First-principles data

| crystal | space group | case | theory | remark | result |
|---|---|---|---|---|---|
| Ge3SiO8 | C2/m | +0.75% shear, axes [100] and [010] | DFT-PBEsol | - | average nearest-neighbour interatomic distance 1.825 Å; shortest Ge–X distance (X in the first shell) 1.853 Å; largest Ge–ligand distance in the first coordination shell 1.923 Å |
| Mn5Fe5B4Si2 | Cm | -3% biaxial strain parallel to (001), zero out-of-plane strain | DFT-PBEsol | - | average nearest-neighbour interatomic distance 2.061 Å; shortest Fe–X distance (X in the first shell) 2.062 Å; largest Fe–ligand distance in the first coordination shell 2.488 Å |
| α-Zn3P2 | P42/nmc | +3% biaxial strain in the (100) plane, other dimensions held | DFT-PBEsol | - | average nearest-neighbour interatomic distance 2.369 Å; shortest P–X distance (X in the first shell) 2.324 Å; largest P–ligand distance in the first coordination shell 2.648 Å |
| SnSi3 | Cmcm | at the lattice parameters of GeSi3 | DFT-r2SCAN | - | average nearest-neighbour interatomic distance 2.312 Å; mean Sn-site bond distance (CN = 4) 2.477 Å |
| SnSSe | - | 2D sheet, under an in-plane biaxial strain of -1.2% | DFT-PBEsol | - | average nearest-neighbour interatomic distance 2.614 Å; vertical distance between the top and bottom atoms 3.093 Å; shortest Sn–X distance (X in the first shell) 2.583 Å; largest Sn–ligand distance in the first coordination shell 2.674 Å |
| YInGa2N4 | Pmmm | at the lattice parameters of YInAl2N4 | DFT-PBEsol | - | average nearest-neighbour interatomic distance 2.223 Å; mean Ga-site bond distance (CN = 6) 2.244 Å |
| Cs2AuCoF6 | Fm-3m | on the lattice of Cs2AgCoF6 | DFT-PBEsol | - | average nearest-neighbour interatomic distance 2.219 Å |
| SnO2 (tin(IV) oxide) | C2 | +2% biaxial strain parallel to (001), zero out-of-plane strain | DFT-PBEsol | - | average nearest-neighbour interatomic distance 1.951 Å; shortest O–X distance (X in the first shell) 1.940 Å; largest O–ligand distance in the first coordination shell 1.970 Å |
| CsAu3Se2 | P-3m1 | at the lattice parameters of RbAu3Se2 | DFT-PBE | - | average nearest-neighbour interatomic distance 2.692 Å; mean Cs-site bond distance (CN = 18) 4.081 Å |
| InScO3 | R32 | on the lattice of InGaO3 | DFT-PBEsol | - | average nearest-neighbour interatomic distance 2.037 Å; mean Sc-site bond distance (CN = 6) 2.072 Å |
| NiPdSi | F-43m | at the lattice parameters of PtPdSi | DFT-PBE | - | average nearest-neighbour interatomic distance 2.482 Å; mean Ni-site bond distance (CN = 4) 2.482 Å |
| MgZnO2 | P3m1 | +1.6% biaxial strain parallel to (0001), zero out-of-plane strain | DFT-PBE | - | average nearest-neighbour interatomic distance 2.018 Å; shortest Zn–X distance (X in the first shell) 2.025 Å; largest Zn–ligand distance in the first coordination shell 2.039 Å |
| YBi (yttrium monobismuthide) | Fm-3m | at the lattice parameters of YSb | DFT-PBEsol | - | average nearest-neighbour interatomic distance 3.059 Å; mean Bi-site bond distance (CN = 6) 3.059 Å |
| InGaAlP3 | P3m1 | on the lattice of InGaAlAs3 | DFT-PBE | - | average nearest-neighbour interatomic distance 2.502 Å; mean P-site bond distance (CN = 4) 2.553 Å |
| TiSeTe | P-6m2 | at the lattice parameters of MoSeTe | PBE+D3(BJ) | - | average nearest-neighbour interatomic distance 2.646 Å; mean Ti-site bond distance (CN = 6) 2.646 Å |
| NaAg4Bi2 | R-3m | on the lattice of NaAg4Sb2 | DFT-PBEsol | - | average nearest-neighbour interatomic distance 2.868 Å; mean Bi-site bond distance (CN = 10) 3.065 Å |
| scheelite lanthanum orthoniobate | - | +1.5% biaxial strain parallel to (001), zero out-of-plane strain | DFT-PBE | - | average nearest-neighbour interatomic distance 1.990 Å; shortest O–X distance (X in the first shell) 1.880 Å; largest O–ligand distance in the first coordination shell 1.880 Å |
| PtMoTe4 | - | sheet | DFT-PBE | - | average nearest-neighbour interatomic distance 2.690 Å; vertical distance between the top and bottom atoms 3.880 Å; a 3.769 Å; b-axis length 6.293 Å; mean Pt-site bond distance (CN = 8) 2.846 Å |
| CaPd5 | P6/mmm | +1.5% shear strain between [11-20] and [0001] | DFT-PBEsol | - | average nearest-neighbour interatomic distance 2.703 Å; shortest Pd–X distance (X in the first shell) 2.628 Å; largest Pd–ligand distance in the first coordination shell 2.682 Å |
| tetragonal dimolybdenum nitride | - | +1.5% strain along [100], no Poisson relaxation | DFT-PBEsol | - | average nearest-neighbour interatomic distance 2.070 Å; shortest N–X distance (X in the first shell) 2.067 Å; largest N–ligand distance in the first coordination shell 2.137 Å |
| Rh2O3(II)-type gallium sesquioxide | - | +2.4% biaxial strain parallel to (001), zero out-of-plane strain | DFT-PBEsol | - | average nearest-neighbour interatomic distance 1.967 Å; shortest Ga–X distance (X in the first shell) 1.952 Å; largest Ga–ligand distance in the first coordination shell 2.189 Å |
| Li2TiWO6 | R3 | -2.25% uniaxial strain along [0001], other dimensions held | DFT-PBE | - | average nearest-neighbour interatomic distance 1.888 Å; shortest Li–X distance (X in the first shell) 2.032 Å; largest Li–ligand distance in the first coordination shell 2.268 Å |
| SnAs2S2Te2 | I-4m2 | at the lattice parameters of SnSb2S2Te2 | DFT-PBE | - | average nearest-neighbour interatomic distance 2.783 Å; mean As-site bond distance (CN = 6) 2.929 Å |
| InBSb2 | P-4m2 | +3% strain along [001], no Poisson relaxation | DFT-r2SCAN | - | average nearest-neighbour interatomic distance 2.510 Å; shortest B–X distance (X in the first shell) 2.413 Å; largest B–ligand distance in the first coordination shell 2.413 Å |
| GeSi5C6 | P3m1 | at the lattice parameters of SnSi5C6 | DFT-PBEsol | - | average nearest-neighbour interatomic distance 1.933 Å; mean Ge-site bond distance (CN = 4) 1.983 Å |
| In2Al2N3As | Pm | +1.12% shear strain between [100] and [010] | DFT-PBEsol | - | average nearest-neighbour interatomic distance 2.034 Å; shortest As–X distance (X in the first shell) 2.342 Å; largest As–ligand distance in the first coordination shell 2.554 Å |
| rhombohedral barium metatitanate | - | +1.6% biaxial strain parallel to (0001), zero out-of-plane strain | DFT-PBE | - | average nearest-neighbour interatomic distance 2.051 Å; shortest Ti–X distance (X in the first shell) 1.863 Å; largest Ti–ligand distance in the first coordination shell 1.863 Å |
| α-elemental gallium | - | +1% biaxial strain parallel to (100), zero out-of-plane strain | DFT-PBEsol | doubtful: the k-mesh, or the interpolation on it, may be too coarse | average nearest-neighbour interatomic distance 2.512 Å; shortest Ga–X distance (X in the first shell) 2.512 Å; largest Ga–ligand distance in the first coordination shell 2.798 Å |
| TiNbN2 | P4/mmm | +1% strain along [001], no Poisson relaxation | DFT-PBEsol | - | average nearest-neighbour interatomic distance 2.151 Å; shortest Nb–X distance (X in the first shell) 2.151 Å; largest Nb–ligand distance in the first coordination shell 2.169 Å |
| YbMg2Sb2 | P-3m1 | +1.5% biaxial strain in the (0001) plane, other dimensions held | DFT-PBEsol | - | average nearest-neighbour interatomic distance 2.943 Å; shortest Mg–X distance (X in the first shell) 2.870 Å; largest Mg–ligand distance in the first coordination shell 2.926 Å |
| Tl2Cu2SnS4 | Ibam | +2.4% biaxial strain parallel to (100), zero out-of-plane strain | DFT-PBEsol | - | average nearest-neighbour interatomic distance 2.520 Å; shortest S–X distance (X in the first shell) 2.291 Å; largest S–ligand distance in the first coordination shell 2.470 Å |
| SnGeSeTe | - | 2D sheet, uniaxially strained by +1.6% along a shortest lattice vector, transverse dimensions unchanged | rev-vdW-DF2 | - | average nearest-neighbour interatomic distance 2.729 Å; vertical distance between the top and bottom atoms 8.668 Å; shortest Sn–X distance (X in the first shell) 2.728 Å; largest Sn–ligand distance in the first coordination shell 3.262 Å |